First-principles data

[PBEsol] orthorhombic ordered Mg₀.₄Cd₀.₂Zn₀.₄Te (Imm2, orthorhombic), biaxially strained by +0.75% in the (010) plane: total energy per atom referenced to zero strain = 0.803 meV per atom, average in-plane normal stress (+ tensile, − compressive) = 0.547 GPa